compound & space group & case & method & remark & result & measured \\
\hline
BaLa4 & I4/mmm & - & r2SCAN+SOC & - & N(E) within ~0.2 eV of E$_F$ 1.492 states/eV per atom & - \\
2H-molybdenum ditelluride & P6$_3$/mmc, #194 & lanthanum replacing molybdenum (LaMo), substitution level 1/8 & vdW-DF-cx & doubtful: the moment doesn't fit the electron count, so bands are partly filled on this k-mesh & net spin magnetic moment per cell 2.231 Bohr magnetons; largest on-site spin moment 0.376 Bohr magnetons & - \\
Y$_4$N$_2$STe$_2$ & C2/m, #12 & - & AK13 & doubtful & conduction-band effective mass 1.20 m0 & - \\
intermetallic Sr$_2$Pt$_4$CuAl$_3$ & P$\bar{4}$m2, #115 & nickel replacing copper (NiCu), substitution level 1/4 & MACE-MPA-0 (machine-learned potential) & - & substitutional energy 0.2 eV & - \\
NiRhF$_6$ (nickel rhodium fluoride) & P312, #149 & - & PBEsol & - & average volume per atom 11 Å3/atom & - \\
InSc$_3$O$_6$ (indium scandium oxide) & Cm, #8 & - & HSE03 & - & calculated bandgap energy 4.9 eV & - \\
intermetallic LaCoRhPt$_3$ & Imma, #74 & - & PBEsol+DMFT & not the ground state & calculated bandgap energy 0.0 eV & - \\
intermetallic Mg$_6$YAg$_4$ & P$\bar{6}$m2, #187 & calcium replacing magnesium (CaMg) (4-fold site), substitution level 1/18 & LDA & - & N(E) within ~0.4 eV of E$_F$ 0.463 states/eV per atom & - \\
(100)-oriented ZnSeF surface & C2, #5 & film thickness 13.6 Å & r²SCAN & - & ionization energy 6.0 eV & - \\
ZnHg3Te4 & P-43m & - & HSE06 & - & calculated bandgap energy 0.4 eV & - \\
intermetallic Ni$_3$Cu$_4$ & C2/m, #12 & - & BEEF-vdW & - & N(E) within ~0.2 eV of E$_F$ 0.768 states/eV per atom & - \\
(100)-oriented intermetallic U$_2$Pd$_2$In surface & P4/mbm, #127 & film thickness 7.5 Å & PBEsol & - & WF 3.7 eV & - \\
HfTi$_5$N$_6$ (hafnium titanium nitride) & P4/mmm, #123 & neutral titanium-on-hafnium antisite (TiHf), 48-atom supercell, referenced to the pure elements & SOGGA & doubtful: it includes the strain energy of another functional's geometry & defect formation enthalpy ΔH$_f$ 0.1 eV & - \\
(11$\bar{2}$0)-oriented corundum-type indium sesquioxide surface & R$\bar{3}$c, #167 & film thickness 11.0 Å & PBEsol & - & calculated minimum vertical band gap 0.623 eV & bulk In2O3 (cubic, Ia-3): band gap 2.8 eV \\
VCl$_2$I & Cmcm, #63 & - & r²SCAN & - & net magnetic moment μ 0.5 Bohr magnetons per atom & - \\
(001)-oriented BaAsF surface & Cmcm, #63 & film thickness 6.5 Å & HSE06 & - & calculated bandgap energy 0.4 eV & - \\
Sr2IrRhO8 & C2 & - & PBEsol & - & average volume per atom 15 Å3/atom & - \\
Mo4Cr & I4/m & neutral Mo vacancy, 25-atom cell, Mo-rich & TM & doubtful: it includes the strain energy of another functional's geometry & defect formation enthalpy ΔH$_f$ 3.3 eV & - \\
tellurantimony (antimony tritelluride) & - & manganese replacing antimony (MnSb), substitution level 1/14 & r2SCAN0 & doubtful: the k-mesh, or the interpolation on it, may be too coarse & net spin magnetic moment per cell 4 Bohr magnetons & - \\
BaSrVO$_4$ (barium strontium vanadium oxide) & Cmcm, #63 & - & r²SCAN & - & ρ 5.755 g cm⁻³; mean nearest-neighbour distance 2.153 Å; a 5.468 Å; cell parameter along the b axis 13.05 Å; length of lattice vector c 5.497 Å; mean nearest-neighbour (NN) distance of strontium for a coordination number of 9 2.702 Å & - \\
(100)-oriented epsilon-SnAg$_3$ surface & - & film thickness 9.6 Å & LDA & - & calculated bandgap energy 0.0 eV & bulk SnAg3 (Pmmn): band gap 0 eV (a metal, no gap) \\
NbB$_3$ (niobium boride) & C2/c, #15 & tungsten replacing niobium (WNb), 25% W doping & vdW-DF2 & - & N(E) within ~0.4 eV of E$_F$ 0.263 states/eV per atom & - \\
intermetallic Ca$_4$Cu$_3$Zn & Pmm2, #25 & neutral interstitial carbon atom (C$_{i}$), 32-atom supercell, referenced to the pure elements & PET-OMAD-S (machine-learned potential) & - & defect formation enthalpy ΔH$_f$ 1.6 eV & - \\
intermetallic Nb$_5$W$_2$Mo$_5$ & C2/m, #12 & vanadium replacing niobium (next to 6 Mo, 6 Nb and 2 W), substitution level 1/15 & r2SCAN+SOC & doubtful: it includes the strain energy of another functional's geometry & substitutional energy 0.1 eV & - \\